Calculated properties

Mo3Rh2Cu3 [Amm2] by PBEsol => lattice constant a 4.258 Å, unit-cell edge length b 5.484 Å, c 9.307 Å, mass per unit volume 10.46 g/cm3, mean NN distance 2.601 Å
MgSc2In [P4/mmm, No. 123] by PBEsol => electron-phonon resistivity at 300 K 26.9 μΩ-cm
AuNO3 [R-3c, No. 167] by PBEsol => m_e* 0.75 mₑ
Ir3In2Al [P4/mmm, No. 123] by PBEsol => DOS near E_F (about ±0.2 eV) 0.325 states/eV per atom
La2AgGa3 [P3m1, No. 156], P = 1.5 GPa by r²SCAN => DOS near E_F (about ±0.2 eV) 0.231 states/eV per atom
TiAg2Zn [I4/mmm, No. 139] by revTPSS => enthalpy of formation -0.03 eV atom⁻¹
LaPdInGa2 [F222, No. 22] by r²SCAN+D3(BJ) => DOS near E_F (about ±0.4 eV) 0.435 states/eV per atom
AgHg2ScSe3S [Cm, No. 8] by AM05 (remark: doubtful: it includes the strain energy of another functional's geometry) => enthalpy of formation -0.56 eV atom⁻¹
Ge2P3N [P2_1, No. 4] by HSE06 => calculated bandgap energy 0.00 eV
VPtGa2 [P4/mmm, No. 123] by r²SCAN => basal-plane ρλ 12.20 10⁻¹⁶ Ω m², ρ_0λ along c 9.111 10⁻¹⁶ Ω m²
Sc2GaAlN4 [P3m1, No. 156] by RPA@r²SCAN => enthalpy of formation -1.36 eV atom⁻¹
Bi4O7 [P-1], +2% biaxial strain in the (001) plane by PBEsol (remark: doubtful) => static k value 40.8
ZrAg5 [Cmmm] by PET-OMat-S (machine-learned potential) => mean atomic volume 18.6 A^3/atom
Ti2N2O [I4/mmm, No. 139] by PBEsol (remark: doubtful) => mean clamped-ion dielectric constant 9.440, c-axis κ_lat at room temperature 21.60 W/m·K, mean long-wavelength refractive index 3.072
ordered Ta0.5Nb0.5P2 [P1, No. 1] by HSE06 => calculated bandgap energy 0.00 eV
ordered Na0.5Li0.5H [P4/mmm, No. 123] by PBEsol => bulk modulus B_0 29 GPa